Simulation summary

With PET-MAD-S 1.6 (machine-learned potential), we obtain for ordered AlP₀.₂As₀.₈ in R3m an energy of formation of -0.64 eV/atom.
With r2SCAN, we obtain for LiGaF4 in R-3m (remark: doubtful: it includes the strain energy of another functional's geometry) an energy of formation of -2.77 eV/atom.
Calculations on Ti₂Mo₂CN₃ in P3m1 with MACE-MPA-0 (machine-learned potential) yield an energy of formation of -0.76 eV/atom.
With vdW-DF-cx, we obtain for CuAu-ordered Ga2AsSb in P-4m2 an energy of formation of -0.20 eV/atom.
With LAK, we obtain for the sodium zinc vanadium oxide NaZnVO₄ in Cmcm (remark: doubtful: it includes the strain energy of another functional's geometry) an energy of formation of -2.36 eV/atom.
With PW91, we obtain for CuCaOTe in Pmmm (remark: doubtful: it includes the strain energy of another functional's geometry) an energy of formation of -0.72 eV/atom.
With PET-OMat-S (machine-learned potential), we obtain for ordered Ge₀.₅SiSn₀.₅C in P3m1 (remark: doubtful: it includes the strain energy of another functional's geometry) an energy of formation of 0.09 eV/atom.
Calculations on ordered Ba₀.₅Sr₀.₅Si₂ in P2/m with PBEsol yield an energy of formation of -0.40 eV/atom.
With MS2, we obtain for TaNb3CP3 in R3m (remark: doubtful: it includes the strain energy of another functional's geometry) an energy of formation of -0.54 eV/atom.
With PBE, we obtain for Na2LiScF6 in Fm-3m (remark: doubtful: it includes the strain energy of another functional's geometry) an energy of formation of -3.22 eV/atom.
With r²SCAN+rVV10, we obtain for ordered Mo₀.₂₅W₀.₇₅S₀.₅Se₁.₅ in Pm (remark: doubtful: it includes the strain energy of another functional's geometry) an energy of formation of -0.72 eV/atom.
With RPBE, we obtain for the Fe-Pt-Ni compound FePtNi₂ in Pmm2 an energy of formation of -0.15 eV/atom.
With PBE, we obtain for the lanthanum yttrium aluminum oxide LaYAl₂O₆ in R32 an energy of formation of -3.26 eV/atom.
Calculations on the Mn-Co-Ni compound MnCoNi in P3m1 with PBEsol yield an energy of formation of 0.13 eV/atom.
Calculations on Pb₂Sr₂O₃S in Fmm2 with rev-vdW-DF2 yield an energy of formation of -1.83 eV/atom.
Calculations on the lead titanium tin oxide Pb₂TiSnO₆ in I4mm with PBE (remark: doubtful: it includes the strain energy of another functional's geometry) yield an energy of formation of -1.83 eV/atom.
With PBE+D3, we obtain for AlBSb₂ in P3m1 an energy of formation of 0.31 eV/atom.
Calculations on HgCuTa2O6 in R32 with PBEsol yield an energy of formation of -1.95 eV/atom.
With PET-OMat-S (machine-learned potential), we obtain for the tungsten niobium selenide WNbSe₄ in P-6m2 (remark: doubtful: it includes the strain energy of another functional's geometry) an energy of formation of -0.67 eV/atom.
With PBE, we obtain for ordered Ga₀.₅Al₀.₅Sb₀.₇₅As₀.₂₅ in C2 an energy of formation of -0.21 eV/atom.
Calculations on ZrSi2CGe2 in P3m1 with PBE (remark: doubtful: it includes the strain energy of another functional's geometry) yield an energy of formation of 0.14 eV/atom.
With PBE+U, we obtain for EuCo4Al in P6/mmm an energy of formation of -0.06 eV/atom.
Calculations on the Nb-Mn-Co-Al compound NbMnCoAl in F-43m with LDA (remark: doubtful: it includes the strain energy of another functional's geometry) yield an energy of formation of -0.37 eV/atom.
With PBE+U, we obtain for the cesium barium nickel fluoride Cs₄BaNi₃F₁₂ in R-3m an energy of formation of -2.90 eV/atom.
Calculations on NiCu3 in I4/mmm with r2SCAN (remark: doubtful: it includes the strain energy of another functional's geometry) yield an energy of formation of 0.04 eV/atom.
Calculations on NbYCS in R3m with PBEsol yield an energy of formation of -1.08 eV/atom.
With r2SCAN, we obtain for Ta2SiGe in Pmmm an energy of formation of -0.13 eV/atom.
Calculations on Ba3WS6 in Fm-3m with PBEsol yield an energy of formation of -1.27 eV/atom.
When AlN (hexagonal, P63mc) is measured, the formation enthalpy is -318 kJ/mol (298.15 K). With rVV10, we obtain for the aluminum nitride AlN in P-6m2 (initial structure: WC type) an energy of formation of -0.65 eV/atom.
Calculations on the niobium molybdenum oxide NbMoO₄ in C2/m with r2SCAN yield an energy of formation of -2.38 eV/atom.
With optB88-vdW, we obtain for the hafnium niobium oxide Hf₃NbO₈ in P-4m2 (remark: doubtful: it includes the strain energy of another functional's geometry) an energy of formation of -3.52 eV/atom.
With PET-OMat-S (machine-learned potential), we obtain for Ga5P3As2 in R3m an energy of formation of -0.38 eV/atom.